Calculated properties

| Compound | Symmetry | Case | Method | Remark | Result |
|---|---|---|---|---|---|
| ordered HfSnS1.5Se2.5 | Cm | isolated sheet, 2 layers thick | PET-OMat-S+D3(BJ) (machine-learned potential) | - | cleavage energy 0.39 J m⁻² |
| Li2AgAlN2(100) slab | Pmn21 | d_slab = 9.7 Å | HSE06@PBE | doubtful: the cells may differ in a second way, such as a distortion that only some of them made, so their differences needn't come from the stated change | electron affinity (EA) 1.75 eV |